Computed values

r2SCAN+rVV10 with HSE06 band edges predicts that the rhombohedral LiRhO2(10-14)/tetragonal InPS4(100) interface has a valence band offset (LiRhO2 relative to InPS4) of 0.188 eV and a conduction band offset (LiRhO2 relative to InPS4) of 0.105 eV. r2SCAN+rVV10 with HSE06 band edges predicts that the cubic LiF(100)/cubic Li2O(111) interface, fit 2 has a valence band offset (LiF relative to Li2O) of -4.04 eV and a conduction band offset (LiF relative to Li2O) of 1.15 eV. r2SCAN+rVV10 with HSE06 band edges predicts that the cubic ZnSe(110)/cubic Mg2Ge(111) interface has a valence band offset (ZnSe relative to Mg2Ge) of -1.27 eV and a conduction band offset (ZnSe relative to Mg2Ge) of 0.653 eV. r2SCAN+rVV10 with HSE06 band edges gives the tetragonal LaOBr(001)/trigonal Se(10-10) interface a valence band offset (LaOBr relative to Se) of -2.16 eV and a conduction band offset (LaOBr relative to Se) of 1.29 eV.